compound  space group  system  functional  remark  result
ordered Hg0.4Cd0.6S0.2Se0.8  No. 44  -  r2SCANh  -  calculated band gap Eg 0.8 eV
Hf3TaCN3  Immm  -  PET-MAD-S 1.6 (machine-learned potential)  -  G_VRH 132.6 GPa; E_VRH 333.6 GPa; Poisson's ratio νH in the Hill approximation 0.258; vL (polycrystal) 5.420 km s⁻¹; S-wave velocity of the polycrystalline material 3.095 km s⁻¹; ΘD (elastic) 452.9 K
Sn3Si2Ge  No. 44  -  HSE06  -  calculated band gap Eg 0.8 eV
cesium thallium palladium sulfide (CsTlPdS2)  No. 8  -  HSE06  -  calculated band gap Eg 1.4 eV
HfZr2ScGa4Sb4  No. 44  -  PET-OMAD-S (machine-learned potential)  -  heat of formation -0.5 eV atom⁻¹
BeCuAgGeS4  No. 82  -  CAM-B3LYP+SOC  -  lowest zone-centre optic mode frequency (negative when imaginary) 76.40 1/cm
Zr-In compound Zr5In  No. 65  -  r2SCAN+SOC  doubtful: the average over energy may be far from the value at the Fermi level itself, and can even change the other way  density of electronic states g(E) within roughly 0.2 eV on either side of the Fermi level 1.105 states/eV per atom
Co-Al-Ru-Cu compound CoAlRuCu  No. 139  -  r2SCAN+rVV10  -  volume per atom 12 A^3/atom
ZrAuAl  P63/mmc  -1.5% uniaxial strain along [11-20]  HSEsol  -  density of electronic states g(E) within roughly 0.2 eV on either side of the Fermi level 0.340 states/eV per atom; energy relative to the unstrained structure 2.718 meV atom⁻¹; stress along the uniaxial loading direction (positive for tension) -3.450 GPa
tungsten titanium nitride (WTi3N4)  No. 156  -  PET-OMat-S (machine-learned potential)  -  bulk modulus B 215 GPa
GeSi6C  P3m1  -  r2SCAN  without LO-TO splitting  top zone-centre optical mode 645 1/cm
In4GeS3  No. 139  +2% axial strain in the [100] direction  PET-OMat-S (machine-learned potential)  without LO-TO splitting  top zone-centre optical mode 200 1/cm